{"compound": "cleavage of the Al-O bond in Al(OH)₂(H₂O)-OSi(OH)₃ (a model cluster for Al silicate) by aqueous HF", "system": "3 further explicit waters, etchant at 1 mol/L, a path on which the metal first binds the new group", "method": "r2SCAN-D4/SMD//B3LYP-D4", "remark": "this method missed its lab check; the metal has fewer neighbors than in many solids, so may react far more easily than its film; the metal may hold too few waters; ωB97M-V's barriers on metals are below measured ones; forms with a further bridge, which can be much lower, were left out", "Gibbs energy barrier at 25 °C (largest rise from the reactants or any minimum reached first) [kJ/mol]": 42.4, "log10 of the Eyring rate per bond in s⁻¹ (25 °C, 1 mol/L of etchant)": 5.4}
{"compound": "clean Mo(110)", "system": "C atom (in C4H10Al; bonded to 3 H and C; 3.9 Å above the adsorbate-free surface's top heavy atom) of reacted AlEt3 (split into C4H10Al (on Mo) and C2H5 (on Mo)), coverage 0.89 per nm²", "method": "r2SCAN on r2SCAN+rVV10 geometries", "remark": "other products may be lower", "Bader charge of C (ground state) [e]": 0.00, "Bader charge of C (with the core hole, counting its charge) [e]": -1.08, "adsorbate's gain of Bader electrons with the core hole (which overstates the charge transfer)": 0.57}
{"compound": "atomic Cl adsorbed on Si0.5Ge0.5(100)-(2×1), with one H on each dimer atom", "system": "coverage 0.82 per nm²", "method": "r2SCAN+rVV10", "remark": "not checked against measurements; one random arrangement of the alloy; a bond of the surface opens", "adsorption energy (negative if bound) [eV]": -2.25, "adsorption energy (against half a free Cl2 molecule) [eV]": -0.94}
{"compound": "In-Ga-Zn oxide (amorphous, 1:1:2 metal atomic ratio)", "system": "O atom (bonded to 1 In, 1 Ga and 2 Zn; to 1 Ga and 3 Zn without the defect; 3.07 Å from the defect) at an O vacancy holding two H (charge 0; as two H on metals; the missing O was bonded to 2 In and 2 Zn; nearest metals Zn at 2.1 Å, Zn at 2.2 Å, In at 2.2 Å, In at 2.5 Å and Zn at 3.5 Å)", "method": "HSE06 on r2SCAN geometries", "remark": "such values missed their lab check; a learned potential made the glass", "quadrupole coupling C_Q of ¹⁷O [MHz]": -2.63}
{"compound": "amorphous Si3N4 with 4.3 NH2 and 4.3 NH per nm²", "system": "reaction N-H* + MoCp2H2 → N-MoH2(C5H5)* + CpH (MoCp2H2 = bis(cyclopentadienyl)dihydridomolybdenum) at a full inhibitor layer of acetylacetone (enol) (bound by Hacac + NH2* → C5H7O2* + NH3; 3.4 per nm²), less one molecule per cell,, 1.16 nm² cell, gas at 10 Pa", "method": "transition-state theory on rev-vdW-DF2//r2SCAN+rVV10", "remark": "not checked against measurements; a spectator ligand has slipped on or left its metal; its edge-sharing tetrahedra may be unusually reactive; one patch of a glass that a learned potential made; the slab has a lower form; with estimated vibrations", "Arrhenius activation energy of the reaction from the adsorbed state (250 °C) [eV]": 3.15, "log10 of the rate constant of the reaction from the adsorbed state in s⁻¹ (250 °C)": -18.8, "log10 of the reverse rate constant in s⁻¹ (250 °C)": 12.2, "log10 of the reaction probability per collision (250 °C)": -30.5}
{"compound": "diamond cubic Si", "system": "N on a lattice site adjacent to Au on a lattice site (N_Si–Au_Si), charge -1, Cs symmetry, local vibrational mode: the highest of 2", "method": "r2SCAN", "share of the mode's kinetic energy (on the defect's N)": 0.78, "share of the mode's kinetic energy (on a Si 1.84 Å from the defect's N, the higher in share of 2 such)": 0.10, "share of the mode's kinetic energy (on a Si 1.84 Å from the defect's N, the lower in share of 2 such)": 0.08, "angle of the motion from a ⟨110⟩ direction (for the defect's N) [degrees]": 6}
{"compound": "OH adlayer on Al-terminated RuAl(100)", "system": "1.07 nm² cell", "method": "r2SCAN+rVV10//rev-vdW-DF2", "remark": "not checked against measurements; at best metastable in rev-vdW-DF2; lies above a mixture of thinner and denser layers in rev-vdW-DF2", "mean formation energy per adsorbate (15.8 per nm², against H2O(g) and H2(g)) [eV]": -1.14}
{"compound": "isolated slab with 8 metal-atom layers built from bulk ferroelectric Pca21 Hf₀.₅Zr₀.₅O₂ in the (101) orientation", "system": "polar axis c, Hf and Zr in alternate planes, at -1.5% biaxial strain, with 1 × (OH⁻ added on the positive face and H⁺ added on the negative face) per 36 Å² cell", "method": "r2SCAN+rVV10", "remark": "not checked against measurements", "effective coordination number in cation layer 7 (counted from the polarization's positive face)": 6.5, "effective coordination number in cation layer 8 (counted from the polarization's positive face)": 5.1}
{"compound": "ZrO₂ (polar orthorhombic Pca2₁) doped with Y on 6.25% of the cation sublattice and charge-balanced by vacancies on 1.56% of O sites", "system": "(001) film at -3% biaxial strain, one quasi-random Zr30Y2O63 cell, uniform polarization reversal with the polar and spacer layers swapping roles", "method": "HSE06 on r2SCAN+rVV10 geometries", "remark": "not checked against measurements", "switching barrier [meV per formula unit]": 35.9}
{"compound": "Na–Sn pair (neutral atoms, isolated)", "system": "lowest electronic state found, classical scattering by the repulsive part of the potential, by centre-of-mass energy", "method": "scalar-relativistic ωB97M-V", "remark": "not checked against measurements", "momentum-transfer cross section (at 100 eV) [Å²]": 3.62, "momentum-transfer cross section (at 300 eV) [Å²]": 2.18, "momentum-transfer cross section (at 1000 eV) [Å²]": 1.06, "momentum-transfer cross section (at 3000 eV) [Å²]": 0.502}
{"compound": "monoclinic HfO₂", "space_group": "P2₁/c, no. 14", "system": "Hf interstitial (Hfᵢ), charge +1, spin 1/2, about C1 symmetry, nucleus: O with 4 Hf at 2.12 to 2.23 Å, 4.66 Å from the atom with the most spin", "method": "r2SCAN on HSE06 geometries", "remark": "in a test radical the isotropic part was over 25% off the all-electron value", "isotropic ¹⁷O hyperfine coupling a [MHz]": -6.73, "axial ¹⁷O hyperfine coupling b (A∥ = a + 2b) [MHz]": -1.85}
{"compound": "H adsorbed on clean Ni(100), coverage 16.7 nm⁻²", "system": "removal of one surface atom as Ni(g), 0.96 nm² cell", "method": "r2SCAN+rVV10", "remark": "not checked against measurements; an upper bound", "removal energy (at the easiest site found, with any ligands taken from the surface) [eV]": 5.48}
{"compound": "low quartz (SiO₂)", "system": "O interstitial adjacent to substitutional Sn on the Si site (Oᵢ–Sn_Si), charge +2, spin 1, about C1 symmetry, nucleus: O with 1 O at 1.22 Å and 1 Si at 1.92 Å, 1.22 Å from the atom with the most spin", "method": "HSE06", "principal ¹⁷O hyperfine value (smallest in size) [MHz]": 23.6, "principal ¹⁷O hyperfine value (middle in size) [MHz]": -59.6, "principal ¹⁷O hyperfine value (largest in size) [MHz]": -93.5, "core-polarization part of the isotropic ¹⁷O hyperfine coupling [MHz]": 53.2}
{"compound": "amorphous Al₂O₃ film surface with an areal OH density of 7.2/nm²", "system": "reaction O-[C3H9Si]* + Mo(NtBu)2(NMe2)2 → O-Mo(NtBu)2(NMe2)* + [C3H9Si]NMe2 (Mo(NtBu)2(NMe2)2 = bis(tert-butylimido)bis(dimethylamido)molybdenum) at a full inhibitor layer of (dimethylamino)trimethylsilane (bound by SiMe3(NMe2) + H* → SiC3H9* + C2H7N; 2.7 per nm²), 1.11 nm² cell", "method": "optB88-vdW//r2SCAN+rVV10", "remark": "not checked against measurements; crowded by its periodic images; one patch of a glass that a learned potential made; the slab has a lower form", "activation barrier (from the adsorbed state) [eV]": 2.33}
{"compound": "MoP", "space_group": "P6̄m2, no. 187", "system": "substitutional Cu on the Mo site (Cu_Mo), rich limits set by the pure elements or spontaneous vacancies, ignoring other compounds", "method": "RPBE on r2SCAN geometries", "remark": "not checked against measurements", "solution energy (Mo-rich, Cu from bulk Cu) [eV]": 2.28, "solution energy (P-rich, Cu from bulk Cu) [eV]": 1.02}
{"compound": "amorphous InGaZnO4", "system": "O atom (bonded to 1 In, 2 Ga and 1 Zn at 1.87 to 2.17 Å), defect-free, quenched sample 4", "method": "r2SCAN", "remark": "such values missed their lab check; a learned potential made the glass", "quadrupole coupling C_Q of ¹⁷O [MHz]": 3.52, "field-gradient asymmetry η": 0.76}
{"compound": "a-Ga-Zn-O (cation ratio Ga:Zn = 1:5)", "system": "O atom (bonded to 4 Zn at 1.88 to 2.11 Å), defect-free, quenched sample 2", "method": "r2SCAN with semicore states", "remark": "such values missed their lab check; a learned potential made the glass; the sign means little, as η is near 1", "quadrupole coupling C_Q of ¹⁷O [MHz]": 2.00}
{"compound": "gas-phase reaction In(NEtMe) → In + NEtMe", "method": "a collision-limit estimate on ωB97M(2)//PBE0-D3(BJ)", "remark": "not checked against measurements; spin-orbit coupling is treated only roughly", "log10 of an upper bound on the high-pressure rate constant in s⁻¹ (200 °C)": -10.8, "log10 of an upper bound on the high-pressure rate constant in s⁻¹ (300 °C)": -6.1, "log10 of an upper bound on the high-pressure rate constant in s⁻¹ (400 °C)": -2.8}
{"compound": "cleavage of the Mo–O bond by HCl in water for the MoO₂(OH)-OMoO₂OH cluster model of MoO₃", "system": "3 further explicit waters, etchant at 1 mol/L, its parts already together, a path on which the metal first binds the new group", "method": "ωB97M-V/C-PCM//B3LYP-D4", "remark": "this method missed its lab check; the metal has fewer neighbors than in many solids, so may react far more easily than its film; the metal may hold too few waters; ωB97M-V's barriers on metals are below measured ones; forms with a further bridge, which can be much lower, were left out", "Gibbs energy barrier at 25 °C (largest rise from the reactants or any minimum reached first) [kJ/mol]": 104.0, "log10 of the Eyring rate per bond in s⁻¹ (25 °C, 1 mol/L of preassociated etchant)": -5.4}
{"compound": "C40 VSi2", "space_group": "P6222", "method": "r2SCAN", "lattice constant a [Å]": 4.530, "lattice constant c [Å]": 6.326, "experiment": "a = 4.562, c = 6.359 Å (hexagonal, CrSi2 type)"}
{"compound": "monoclinic ZrO₂", "system": "substitutional N on the O site adjacent to substitutional F on the O site (N_O–F_O), in its lowest form at each charge", "method": "r2SCAN", "remark": "the pair may not be bound; not checked against measurements", "relaxation volume (charge +3, Fermi level at the valence band top) [Å³]": 3.6, "relaxation volume (charge +3, Fermi level at the conduction band bottom) [Å³]": 3.9}
{"compound": "F-covered 4H-SiC(0001) with one adatom bound to each topmost Si", "system": "etch step (*C)3SiF + H(g) → (*C)2SiHF + *C• (H• breaking the Si-C back bond, from the Si side), 0.98 nm² cell", "method": "HSE06-D3(BJ)//r2SCAN+rVV10", "remark": "on the hexagonally stacked one of this polytype's two terraces", "computed gap of the thin slab with its surface states (before the step) [eV]": 3.38, "highest occupied level of the slab (before the step, relative to vacuum) [eV]": -9.10, "lowest unoccupied level of the slab (before the step, relative to vacuum) [eV]": -5.72, "computed gap of the thin slab with its surface states (at the transition state) [eV]": 2.23, "computed gap of the thin slab with its surface states (with the products adsorbed) [eV]": 2.26}
{"compound": "amorphous In2O3", "system": "O atom (bonded to 3 In; 3.08 Å from the defect) (the lower in shift of 2 such) at an O vacancy holding one H (charge -1; as H on metal; the missing O was bonded to 3 In; nearest metals In at 2.1 Å, In at 2.4 Å, In at 2.5 Å, In at 3.2 Å and In at 3.6 Å)", "method": "r2SCAN", "remark": "not checked against measurements; a learned potential made the glass; it may ionize in a larger cell; metals trap two of the electrons, and in HSE06 such forms are almost never as stable as charge +1; includes a lasting rearrangement of the glass; without the cell's charged background, about 0.2 eV higher per unit of positive charge; with the core hole its sign may differ", "initial-state O 1s binding-energy shift (relative to its element's mean in the defect-free film) [eV]": -0.34, "initial-state O 1s binding-energy shift (relative to the same atom without the defect) [eV]": -0.23}
{"compound": "Al₃O₃N in non-crystalline form", "system": "one He atom, at one cell's lowest site, centred 2.54 Å from the nearest atom of the undisturbed glass, closest contact He to O 2.57 Å", "method": "PBE0-D3(BJ) on r2SCAN+rVV10 geometries", "remark": "not checked against measurements; a learned potential made the glass", "solution energy (from the free gas, negative if bound) [eV]": 0.09}
{"compound": "gaseous ZnMeI", "system": "name: iodo(methyl)zinc", "method": "binary-encounter-Bethe (BEB) theory on Hartree-Fock orbitals with an ωB97M-V threshold", "remark": "not checked against measurements", "peak total electron-impact ionization cross section [Å²]": 11.3, "electron energy at the peak of the ionization cross section [eV]": 62}
{"compound": "cleavage of hydrogen from surface-bound CH₃CH(CH₃)O, with CH₃C(CH₃)O and H both staying adsorbed, on Al₃Ti(110) terminated by aluminum", "method": "harmonic transition-state theory on rev-vdW-DF2", "remark": "this method missed its lab check on barriers", "log10 of the forward rate constant in s⁻¹ (200 °C)": -1.7, "log10 of the forward rate constant in s⁻¹ (300 °C)": 0.9, "log10 of the forward rate constant in s⁻¹ (400 °C)": 2.8, "log10 of the backward rate constant in s⁻¹ (300 °C, per site at unit coverages)": 8.5}
{"compound": "Au", "space_group": "Fm3̄m, no. 225", "system": "freestanding NW (wire axis ∥ [110], D = 1.04 nm), 14 atoms per repeat", "method": "PBEsol + non-self-consistent spin-orbit coupling on rescaled r2SCAN geometries", "density of states at the Fermi level [states/(eV atom)]": 0.430}
{"compound": "CH₃C(N)N* on Cu(111)", "method": "rev-vdW-DF2", "shortest bond from adsorbate C to surface Cu [Å]": 2.12, "shortest bond from adsorbate N to surface Cu [Å]": 1.94, "C-H bond length within the adsorbate [Å]": 1.10, "C-C bond length within the adsorbate [Å]": 1.51, "C-N bond length within the adsorbate [Å]": 1.36}
{"compound": "Ag–Cs pair (neutral atoms, isolated)", "system": "lowest electronic state found, relative to the separate atoms", "method": "scalar-relativistic r2SCAN", "remark": "not checked against measurements", "interaction energy (2.4 Å apart) [eV]": -0.351, "interaction energy (2.6 Å apart) [eV]": -1.053}
{"compound": "solid Al(C16H27N2)(Me)2 (C16H27N2 has SMILES CC(C)(C)C[N-]c1ccccc1NCC(C)(C)C)", "system": "molecular crystal, space group P-1, 2 formula units per primitive cell", "method": "rev-vdW-DF2", "mean Al-N bond length [Å]": 1.960, "mean Al-C bond length [Å]": 1.977, "shortest intermolecular C-H contact [Å]": 2.62, "shortest intermolecular H-H contact [Å]": 2.23, "shortest intermolecular C-C contact [Å]": 3.61}
{"compound": "single Ru adatom on a free-standing pristine GaSe monolayer", "method": "RPBE on r2SCAN+rVV10 geometries", "remark": "not checked against measurements; a trap on the path costs more to leave", "barrier to pass through the sheet from where it lands [eV]": 0.20}
{"compound": "NiAl", "space_group": "Pm3̄m, no. 221", "system": "hydrogen trapped by the nickel vacancy", "method": "RPBE on rescaled r2SCAN geometries", "remark": "not checked against measurements", "log10 of the vacancies per host atom needed to trap half of the H (100 °C)": -5.2, "log10 of the vacancies per host atom needed to trap half of the H (400 °C)": -3.1, "log10 of the vacancies per host atom needed to trap half of the H (800 °C)": -2.1}